How well do first-principles methods describe tau-boride Ti3Co20B6?

### Lattice constant a
| source | value | notes |
|---|---|---|
| experiment | 10.526 Å | 298 K |
| experiment | 10.542 Å | Cr23C6 type (tau) |
| GGA-PBE | 10.48 Å | calculated |